Rb2KTcO4 in I-4, at 7.5 GPa by optB88-vdW -> volume 17 Å3/atom